Computed values

V_O + F near the HfO2/Si(001) interface, located 2.7 Å into the amorphous HfO2 film from interface 1, the upper (001) silicon surface
functional: r²SCAN
remark: one site in one model; a nearby site is lower; a lower state of another sort isn't counted; a lower structure may be missing; not checked against measurements
F binding energy, E_F at the top of the Si valence band, reference interstitial F 6.0 Å into amorphous HfO2, positive when bound: 1.69 eV
E_b,F (positive if bound) w.r.t. interstitial F 6.0 Å into amorphous HfO2 at mid-gap E_F of Si: 1.69 eV
binding energy of F referenced to interstitial F (6.0 Å into the amorphous HfO2), Fermi energy at the CBM of Si, positive = bound: 1.69 eV